Computed values

Compound & Case & Functional & Result \\
\hline
bare TiN(100) surface & reaction iPrOH → OiPr* + H* (by O-H scission, with the H going to the surface's N; iPrOH = isopropanol), simulation cell cross-section 1.16 nm² & r2SCAN+rVV10 & q$_B$(reacting Ti, TS) from Bader charge analysis 1.94 e; q$_B$(reacting N, TS) from Bader charge analysis -1.78 e; q$_B$(reacting O, TS) from Bader charge analysis -1.20 e; q$_B$(reacting H, TS) from Bader charge analysis 0.52 e \\
unmodified anatase TiO$_2$(101) & etch step CH3F(g) → CH3 (on 1 O) + F (on 1 Ti) (CH3F breaking its C-F bond), 1.16 nm^2 surface supercell & r2SCAN+rVV10 & Bader charge of the reacting Ti atom in the activated complex 2.37 e; Bader charge of the reacting O atom in the activated complex -1.07 e; Bader charge of the reacting C atom in the activated complex 0.20 e; Bader charge of the reacting F atom in the activated complex -0.65 e \\